* hydroxylated (101) face of α-cristobalite SiO₂ with 4.9 OH nm⁻² present as single silanols, band of the rock of CH2 bonded to two C (mixed with the rock of CH3 bonded to C; one mode per cell) at the reacting site after the step O-H* + Ru(EtCp)(dmpd) → O-Ru(EtCp)* + Hdmpd (dmpd = 2,4-dimethylpentadienyl), cell covering 1.6 square nanometres: rev-vdW-DF2 (remark: such values missed their lab check in r2SCAN+rVV10; the product may have lower forms) vibrational frequency in the harmonic approximation 768 1/cm
* InGaZnO4 (P2/m), Zn on Ga's site, with its cations ordered, net spin 1 μB at charge 0 and 0 μB at charge -1: HSE06 (remark: such values missed their lab check) structural relaxation energy of the q = 0 state from the atomic positions of the q = -1 state 0.63 eV, Huang–Rhys factor for lattice relaxation after the charge-state change -1 → 0, evaluated in charge state 0 18, effective phonon energy ħΩ in charge state 0, along the 0/-1 configuration coordinate 26 meV, structural relaxation energy of the q = -1 state from the atomic positions of the q = 0 state 1.06 eV, Huang–Rhys factor for lattice relaxation after the charge-state change 0 → -1, evaluated in charge state -1 29, effective phonon energy ħΩ in charge state -1, along the 0/-1 configuration coordinate 32 meV
* adsorbed CH₃CH₂C(O)CHCHCHCH on Ru(0001): r2SCAN+rVV10//rev-vdW-DF2 (remark: the same calculation in rev-vdW-DF2 missed its lab check) formation energy referenced to gas-phase CH₄, H₂O and H₂ 5.25 eV
* bare monoclinic HfO2(-111), reaction Hf* + CH3COOH(g) → Hf(CH3COO)* + H* (on O) at a top Hf atom (originally bonded to 6 O), 1.31 nm² cell: rev-vdW-DF2//r2SCAN+rVV10 (remark: not checked against measurements) ΔE of ligand uptake -2.60 eV